DFT results

Cu (Fm-3m), solute Co on the (111) surface, unreconstructed, with the B step (close-packed, with a triangular microfacet), on the vicinal (332) surface with terraces 11.7 Å wide, one Co per 7.6 Å of step, with Co as an adatom on the terrace, in an hcp hollow; GGA-PBEsol; atomic magnetic moment of cobalt 1.9 μ_B